{"formula": "TiN(100) (clean surface)", "case": "reaction C6H18NSi2* + H2 → SiMe3(NHSiMe3) + H* at a full inhibitor layer of hexamethyldisilazane (bound by SiMe3(NHSiMe3) → Si2C6H18N* + ½ H2; 1.7 per nm²), simulation cell cross-section 1.78 nm²", "xc": "r2SCAN+rVV10", "H–N separation at the saddle point for the bond that forms [Å]": 1.42, "H-H separation in the transition state, bond broken in the reaction [Å]": 0.97, "C-Ti interatomic distance at the TS geometry (shorter of two bonds broken in the reaction) [Å]": 2.67, "carbon–titanium distance in the transition state for the longer of the two such bonds broken in the reaction [Å]": 2.74, "dTS(N–Ti) of the bond cleaved in the reaction [Å]": 2.33, "lower limit of the transition-state imaginary frequency [cm^-1]": 927}
{"formula": "AlN(10-10), with one NH2 on each top Al and one H on each top N", "case": "reaction N-AlEt2* + NH3 + NH3 → N-AlEt(NH2)* + C2H6 + NH3 (co-reactant's ligand exchange; following N-H* + AlEt3 → N-AlEt2* + C2H6; the grafted Al is bonded to one N and one NH2 of the surface), 0.93 nm² cell", "xc": "r2SCAN+rVV10", "TS distance between the H and N atoms that become bonded [Å]": 1.05, "TS distance between the H and C atoms that become bonded [Å]": 1.60, "TS distance between the Al and N atoms that become bonded [Å]": 1.89, "R(N-H) in the transition-state geometry, shorter of the two bonds broken [Å]": 1.18, "transition-state interatomic distance of the N–H bond broken in the reaction, larger of two values [Å]": 1.83, "d(Al–C) at the TS (bond cleaved) [Å]": 2.33}
{"formula": "methylated amorphous SiO2 (a model of SiOCH), with 2.8 Si-CH3 and 1.4 OH per nm², carrying the product of O-H* + Mo(NtBu)2(NMe2)2 → O-Mo(NtBu)2(NMe2)* + HNMe2", "case": "reaction Mo(NtBu)2(NMe2)* + H2 → MoH(NtBu)(NHtBu)(NMe2)*, simulation cell cross-section 1.45 nm²", "xc": "r2SCAN+rVV10", "remark": "one patch of a glass that a learned potential made; the reference surface relaxed to a lower form; the slab may have a lower form", "H–N separation at the saddle point for the bond that forms [Å]": 1.30, "Mo–H separation at the saddle point for the bond that forms [Å]": 1.85, "H-H separation in the transition state, bond broken in the reaction [Å]": 1.11, "lower limit of the transition-state imaginary frequency [cm^-1]": 1218}
{"formula": "hydroxylated ZrO2 (monoclinic) (-111), 4.5 bridging OH/nm^2", "case": "reaction O-Zr(NMe2)3* → O-Zr(NMe2)(NMeCH2)* + HNMe2 (hydrogen transfer between ligands; following O-H* + Zr(NMe2)4 → O-Zr(NMe2)3* + HNMe2; the grafted Zr is bonded to two O of the surface), periodic surface cell, 1.33 nm²", "xc": "r2SCAN+rVV10", "TS distance between the H and N atoms that become bonded [Å]": 1.36, "TS distance between the Zr and C atoms that become bonded [Å]": 2.37, "d(C–H) at the TS (bond cleaved) [Å]": 1.52, "d(Zr–N) at the TS (bond cleaved) [Å]": 2.28, "lower limit of the transition-state imaginary frequency [cm^-1]": 1391}
{"formula": "β-Si3N4(0001) terminated with 6.0 Cl/nm² and 6.0 NH/nm²", "case": "reaction aniline → NHPh* + H* (by N-H scission, opening one of the surface's Si-N bonds), simulation cell cross-section 1.50 nm²", "xc": "r2SCAN+rVV10", "H–N separation at the saddle point for the bond that forms [Å]": 1.55, "N–Si separation at the saddle point for the bond that forms [Å]": 1.78, "dTS(N–H) of the bond cleaved in the reaction [Å]": 1.17, "dTS(N–Si) of the bond cleaved in the reaction [Å]": 3.04, "lower limit of the transition-state imaginary frequency [cm^-1]": 812}